4H-silicon carbide, missing Si atom, quasi-cubic (k) Si site, total magnetic moment 3 μB for q = -1 and 2 μB for q = -2, metastable configuration for q = -1 / r²SCAN + one-dimensional multiphonon theory with HSE06 coupling (remark: the carrier changes its orbital on the way; from an extrapolated curve; such values missed their lab check badly, and real capture can be far faster) / direct MPE electron capture cross section at 300 K (initial charge -1) 3.4e-19 cm²